When the (22-41) twin boundary in WC-type TaN is calculated with DFT-PBEsol (remark: not checked against measurements), the work of separation (W_sep) is 3.99 J/m2.
When the interstitial H-H pair in aluminium (space group Fm-3m) (108-site supercell, pair separation 3.61 Å, 1 common host neighbor, each H coordinated by 4 Al) is calculated with DFT-r2SCAN, the excess relaxation volume of the pair over the two separated defects combined is 0.3 Å^3, the largest displacement among the host lattice atoms is 0.15 Å, the net Bader charge of hydrogen is -1.19 e and the d_min(H-Al) is 1.81 Å.
We ran transition-state theory on r²SCAN+rVV10 on MoF6 adsorbed on a full inhibitor layer of (dimethylamino)trimethylsilane (bound by SiMe3(NMe2) + H* → SiC3H9* + C2H7N; 2.8 per nm²), less one molecule per cell, on amorphous SiO2 with 4.1 OH per nm² (1.45 nm² cell, gas at 10 Pa) (remark: not checked against measurements; one patch of a glass that a learned potential made; the slab has a lower form; with estimated vibrations) and found that its log10 θeq of the intact molecule at 400 °C, neglecting reactions is -9.2.
When the gas-phase reaction Hf(MeCp)2Me(OMe) + HF → Hf(MeCp)2F(OMe) + CH4 is calculated with transition-state theory on ωB97M-V//PBE0-D3(BJ) (remark: not checked against measurements; the barrier from the reactants' complex may be much higher), the log10 of the rate per molecule in s⁻¹ at a co-reactant partial pressure of 100 Pa and 200 °C is 1.3, the log10 of the rate per molecule in s⁻¹ at a co-reactant partial pressure of 100 Pa and 300 °C is 1.5 and the log10 of the rate per molecule in s⁻¹ at a co-reactant partial pressure of 100 Pa and 400 °C is 1.6.
When gaseous GaMe2Cl (name: chlorodimethylgallium) is calculated with PBE0-D3(BJ)//ωB97X-D3(BJ) (remark: not checked against measurements), the first adiabatic ionization energy is 9.27 eV, the adiabatic electron affinity is 0.43 eV and the vertical electron detachment energy of the anion is 1.45 eV.
When the reaction OC(O)C(O)O* → 2 CO2* on Cu(111) is calculated with rev-vdW-DF2, the C–C distance at the transition state (breaking bond) is 2.03 Å, the modulus of the imaginary harmonic frequency of the transition structure on a rigid slab is 440 cm^-1, the q_Bader(ads) at the TS is -0.78 e and the zero-point vibrational energy correction to the forward reaction barrier is -0.07 eV.
We ran DFT-HSE06 on the Pd-H pair (Pd_Si–H_i) in elemental silicon (charge 0, spin 1/2, about C1 symmetry, nucleus: Si with 4 Si at 2.35 to 2.36 Å, 3.83 Å from the atom with the most spin) (remark: the isotropic part lacks core polarization) and found that its ²⁹Si Fermi contact term is -19.6 MHz and its ²⁹Si anisotropic hyperfine parameter b (with A∥ = a + 2b) is -3.82 MHz.
When the gas-phase reaction Sn(iPr)(NMe2)3 + HF → Sn(iPr)F(NMe2)2 + HNMe2 is calculated with transition-state theory on r²SCAN-D4//PBE0-D3(BJ) (remark: not checked against measurements; the reactants first form a complex; the barrier from the reactants' complex may be much higher; at the collision or kT/h limit), the log10 of the rate per molecule in s⁻¹ at a co-reactant partial pressure of 100 Pa and 400 °C is 6.9.
When BF3 → BF2 + F (gas phase) is calculated with B2GP-PLYP-D3(BJ)//ωB97X-D3(BJ) (remark: not checked against measurements), the ΔE_diss(0 K) is 7.24 eV.
We ran DFT-r2SCAN on an O atom (bonded to 1 In, 1 Ga and 1 Zn; 3.80 Å from the defect) at interstitial H (charge -1; as a hydroxyl; nearest metals Zn at 2.5 Å, Zn at 2.6 Å, Ga at 2.7 Å, Zn at 2.8 Å and Ga at 3.2 Å) in amorphous InGaZnO4 cooled from the melt at 3 K/ps (remark: not checked against measurements; a learned potential made the glass; metals trap two of the electrons, and in HSE06 such forms are almost never as stable as charge +1; includes a lasting rearrangement of the glass; without the cell's charged background, about 0.2 eV higher per unit of positive charge; with the core hole its sign may differ) and found that its initial-state contribution to the O 1s binding energy shift from the average over O atoms in the defect-free film is -0.34 eV and its initial-state O 1s core-level binding energy shift relative to the same atom in the defect-free structure is 0.08 eV.
When the reaction Co(cyclo[CCHCHCHCH])(Cp)* → Co(Cp)* + cyclo[CCHCHCHCH]* on Al/Co-terminated CoAl(110) is calculated with RPBE//rev-vdW-DF2 (remark: may include the slab's own magnetism; the program warned about an electronic state), the ETS − EIS, with the adsorbed reactant as initial state is 0.97 eV.
When polar Pca2₁ HfO2 containing Be on 3.12% of cation sites together with compensating O-site vacancies on 1.56% of O sites ((001) film, +2% biaxial strain, one Hf31BeO63 SQS) is calculated with r²SCAN+rVV10, the CN_eff(Be) is 3.0, the average bond length lav of Be is 1.567 Å, the CN_eff(Hf) is 6.5, the average bond length lav of Hf is 2.137 Å, the CN_eff(O) is 3.2 and the average bond length lav of O is 2.111 Å.